First-principles data

r2SCAN+rVV10 predicts that a C atom (bonded to 3 H and Pt, and to Ru of the surface) of intact adsorbed Pt(MeCp)Me3 on bare RuAl(110) (coverage 1.00 per nm²) (remark: partly dissociated, with a bond stretched by over 18%; at best metastable, as a reacted form is lower) has a shortest bond length C-H of 1.09 Å, a longest bond length C-H of 1.19 Å, a bond length C-Pt of 2.09 Å, a bond length C-Ru (to the surface) of 2.30 Å and a height above the adsorbate-free surface's top heavy atom of 2.5 Å.